Calculated properties

harmonic transition-state theory on r2SCAN+rVV10//rev-vdW-DF2 gives the reaction Ru(PhEt)(chd)* → Ru(cyclo[CH2CHCHCHCHCH])(PhEt)* + H* on Ru(0001) precovered with 10.1 H per nm² (1.59 nm² cell, PhEt: ethylbenzene, chd: 1,3-cyclohexadiene) (remark: the same calculation in rev-vdW-DF2 missed its lab check on clean surfaces' barriers; the search may have missed a lower arrangement of the layer; may be too fast, as any rise to the separated fragments isn't counted) a log10 of the forward rate coefficient in s⁻¹ at 200 °C of -0.1, a log10 of the forward rate coefficient in s⁻¹ at 300 °C of 2.2 and a log10 of the forward rate coefficient in s⁻¹ at 400 °C of 3.8. harmonic transition-state theory on optB88-vdW//rev-vdW-DF2 predicts that the reaction Ta(N(CH3)2)(NH2)* + H* → Ta(NH2)* + HN(CH3)2* on N-terminated ε-TaN(10-11) (remark: the same calculation in rev-vdW-DF2 missed its lab check on barriers) has a log10 of the forward rate constant in s⁻¹ at 200 °C, per site at unit coverages of -11.4, a log10 of the forward rate constant in s⁻¹ at 300 °C, per site at unit coverages of -7.1, a log10 of the forward rate constant in s⁻¹ at 400 °C, per site at unit coverages of -4.0 and a base-10 logarithm of the per-site reverse rate constant in s⁻¹ at 300 °C and unit coverages of 3.2.